{"compound": "Ta3W3Mo", "space_group": "R3m", "system": "neutral Mo vacancy, 28-atom cell", "method": "optB88-vdW", "D(E) averaged from about 0.4 eV below to about 0.4 eV above EF [states/eV per atom]": 0.741}
{"compound": "ordered Mg0.5Zn0.5Ag", "space_group": "Fm-3m, #225", "system": "substitutional lithium on the magnesium site, 1 of 8 replaced", "method": "r²SCAN", "D(E) averaged from about 0.4 eV below to about 0.4 eV above EF [states/eV per atom]": 0.267}